Computed values

Formula, Symmetry, Method, Formation energy [eV per atom]
B4C4LiNa3, "P-6m2, No. 187", PET-OMAD-S (machine-learned potential), -0.09
AgSiY, "P-62m, No. 189", MACE-MPA-0 (machine-learned potential), -0.61